Stillinger-Weber (force field) run on ordered HgS₀.₈Te₀.₂ (space group I4̄m2) finished: Voigt–Reuss–Hill shear modulus = 20.14 GPa, Young's modulus (Voigt–Reuss–Hill average) = 54.47 GPa, C11 = 86.79 GPa, C12 = 43.37 GPa, C13 = 52.56 GPa, C33 = 83.12 GPa
SevenNet-0 (machine-learned potential) run on Pd (space group Fm-3m) finished: Voigt–Reuss–Hill shear modulus = 44.52 GPa, Young's modulus (Voigt–Reuss–Hill average) = 122.5 GPa, C11 = 192.3 GPa, C12 = 150.1 GPa, C44 = 72.93 GPa [expt.: shear modulus 43.6 GPa (fcc), Young's modulus 123 GPa (polycrystal, 293 K), C11 227.1 GPa (cubic, single crystal), C12 176 GPa (fcc, 298 K), C44 72 GPa (cubic, single crystal, 298 K, adiabatic)]
PBEsol run on ordered Ga₀.₅Al₀.₅As₀.₅Sb₀.₅ (space group P3m1) finished: Voigt–Reuss–Hill shear modulus = 31.38 GPa, Young's modulus (Voigt–Reuss–Hill average) = 79.76 GPa, C11 = 100.5 GPa, C12 = 39.12 GPa, C13 = 28.74 GPa, C33 = 129.1 GPa
PBE+D3 run on ordered InP₀.₅Sb₀.₅ (space group P4̄m2) (remark: doubtful) finished: Voigt–Reuss–Hill shear modulus = 23.22 GPa, Young's modulus (Voigt–Reuss–Hill average) = 60.38 GPa, C11 = 84.79 GPa, C12 = 26.92 GPa, C13 = 39.40 GPa, C33 = 72.22 GPa
SevenNet-l3i5 (machine-learned potential) run on ordered Ba₀.₅Ca₀.₅SnO₃ (space group P4/mmm) finished: Voigt–Reuss–Hill shear modulus = 81.02 GPa, Young's modulus (Voigt–Reuss–Hill average) = 204.5 GPa, C11 = 269.6 GPa, C12 = 86.27 GPa, C13 = 76.28 GPa, C33 = 272.6 GPa
rSCAN run on rock-salt indium mononitride finished: Voigt–Reuss–Hill shear modulus = 109.2 GPa, Young's modulus (Voigt–Reuss–Hill average) = 274.1 GPa, C11 = 291.9 GPa, C12 = 134.0 GPa, C44 = 135.6 GPa
PET-OMat-S (machine-learned potential) run on AsNNbTa (space group Pc) finished: Voigt–Reuss–Hill shear modulus = 45.95 GPa, Young's modulus (Voigt–Reuss–Hill average) = 123.3 GPa
SevenNet-0 (machine-learned potential) run on C₂SiTa (space group P6₃mc) finished: Voigt–Reuss–Hill shear modulus = 71.04 GPa, Young's modulus (Voigt–Reuss–Hill average) = 190.3 GPa, C11 = 306.1 GPa, C12 = 137.5 GPa, C13 = 143.8 GPa, C33 = 320.9 GPa